DFT results

When an O atom (bonded to 1 In, 1 Ga and 1 Zn; 2.49 Å from the defect) at an O vacancy (charge +2; the missing O was bonded to 1 In, 1 Ga and 2 Zn; nearest metals Zn at 2.2 Å, In at 2.5 Å, Ga at 2.7 Å, Zn at 3.0 Å and In at 3.5 Å) in amorphous InGaZnO4 (cooled at 3 K/ps) is calculated with DFT (r2SCAN) (remark: such values missed their lab check; a learned potential made the glass; includes a lasting rearrangement of the glass), the quadrupole coupling C_Q of ¹⁷O is 5.39 MHz and the field-gradient asymmetry η is 0.28.